Calculated properties

Crystal; Symmetry; Theory; Result
monoclinic Nb1 Ti4 Zn1; C2/m, monoclinic; DFT (r2SCAN); "quadrupole coupling size (Zn) 3.87 MHz; highest NQR line (Zn) 1.03 MHz"
BaPdAl4; Pmma; DFT (r2SCAN); "quadrupole coupling size (Pd) 56.3 MHz; highest NQR line (Pd) 15.3 MHz"
rhombohedral CaHfO3 (calcium hafnium oxide); R-3, rhombohedral; DFT (r2SCAN); "quadrupole coupling size (Hf) 802 MHz; highest NQR line (Hf) 172 MHz; field gradient Vzz (O) -0.67 ×10²¹ V/m²; field gradient's asymmetry (O) 0.43; quadrupole coupling size (O) 0.413 MHz; highest NQR line (O) 0.120 MHz"
Zn4MnTe4Se; I-4; r2SCAN+rVV10; "quadrupole coupling size (Mn) 1.01 MHz; highest NQR line (Mn) 0.303 MHz; field gradient Vzz (Te) -10.6 ×10²¹ V/m²; field gradient's asymmetry (Te) 0.28; field gradient Vzz (Se) -0.60 ×10²¹ V/m²; field gradient's asymmetry (Se) 0.00"